LAK on r2SCAN geometries gives a Zn atom (bonded to 4 O at 1.92 to 2.12 Å) in amorphous form of InGaZnO<sub>4</sub> (defect-free, quenched sample 5) (remark: such values missed their lab check; a learned potential made the glass) a C_Q(⁶⁷Zn) of 22.8 MHz.
LAK on r2SCAN geometries predicts that a Zn atom (neighbours O at 1.93, 1.93 and 2.06 Å; H at 1.71 Å; nearest metal Zn at 2.97 Å; 1.71 Å from the defect) at interstitial H (charge -1; as H on metal; nearest metals Zn at 1.7 Å, In at 1.9 Å, Zn at 3.2 Å, Ga at 3.3 Å and Ga at 3.3 Å) in a-In–Ga–Zn–O with cation ratio In:Ga:Zn = 1:1:2 (remark: such values missed their lab check; a learned potential made the glass; usually not the lowest form at this charge; the sign means little, as η is near 1) has a C_Q(⁶⁷Zn) of -20.6 MHz and an EFG asymmetry parameter η of 0.92.
LAK on r2SCAN geometries gives a Zn atom (bonded to 4 O; 2.94 Å from the defect) at interstitial H (charge -1; as H on metal; nearest metals Zn at 1.6 Å, Zn at 1.9 Å, Zn at 2.4 Å, Zn at 2.4 Å and Zn at 2.9 Å) in amorphous indium-zinc oxide (1:5 In:Zn) (remark: such values missed their lab check; a learned potential made the glass; usually not the lowest form at this charge; the sign means little, as η is near 1) a C_Q(⁶⁷Zn) of 36.2 MHz.
HSE06 on r2SCAN geometries predicts that a Zn atom (bonded to 3 O at 1.83 to 1.90 Å) in a-In–Ga–Zn–O with cation ratio In:Ga:Zn = 1:3:6 (defect-free, quenched sample 3) (remark: such values missed their lab check; a learned potential made the glass) has a C_Q(⁶⁷Zn) of 57.5 MHz.
LAK on r2SCAN geometries predicts that a Zn atom (bonded to 4 O; 2.66 Å from the defect) at interstitial H (charge +1; as a hydroxyl; nearest metals Zn at 2.3 Å, In at 2.5 Å, Zn at 2.7 Å, Zn at 2.7 Å and Zn at 2.8 Å) in amorphous indium-zinc oxide (1:3 In:Zn) (remark: such values missed their lab check; a learned potential made the glass; includes a lasting rearrangement of the glass; the sign means little, as η is near 1) has a C_Q(⁶⁷Zn) of -18.8 MHz.
r2SCAN gives a Zn atom (bonded to 4 O; 2.56 Å from the defect) at interstitial H (charge +1; as a hydroxyl; nearest metals Zn at 2.6 Å, In at 2.6 Å, In at 2.6 Å, Zn at 3.0 Å and Ga at 3.0 Å) in a-In–Ga–Zn–O with cation ratio In:Ga:Zn = 2:1:1 (remark: such values missed their lab check; a learned potential made the glass; the sign means little, as η is near 1) a C_Q(⁶⁷Zn) of 30.2 MHz and an EFG asymmetry parameter η of 0.92.
LAK on r2SCAN geometries gives a Zn atom (bonded to 5 O at 1.95 to 2.21 Å) in amorphous In-Ga-Zn oxide (In:Ga:Zn = 1:3:2) (defect-free, quenched sample 2) (remark: such values missed their lab check; a learned potential made the glass) a C_Q(⁶⁷Zn) of -30.1 MHz.